DFT results

Cd4OS3 in #31 | r²SCAN | % change in a per 1% change in cell volume: 0.35 | Δb/b (%) per 1% ΔV/V: 0.33 | axial strain εc (%) at a volume strain of 1%: 0.32
Y2CuGe4O12 in P-1, at 600 K | r²SCAN | cubic-to-harmonic force ratio in percent at classical thermal displacements: 21 | four-phonon share of heat-carrying phonon scattering in per cent: 26 | coherences' conductivity κC as a percentage of total lattice thermal conductivity: 31